PBE predicts that the (101̄0) face of trigonal TiMoN₂ (P3̄m1) (film thickness 9.9 Å) has a mean nearest-neighbour (NN) spacing of 2.090 Å, a separation of the film's two opposite outermost atomic planes of 8.698 Å and a minimum nearest-neighbour distance of 1.975 Å.

PBEsol gives the (010) face of monoclinic PtCu₃ (C2/m) (film thickness 6.8 Å) a mean nearest-neighbour (NN) spacing of 2.493 Å, a separation of the film's two opposite outermost atomic planes of 5.235 Å and a minimum nearest-neighbour distance of 2.466 Å.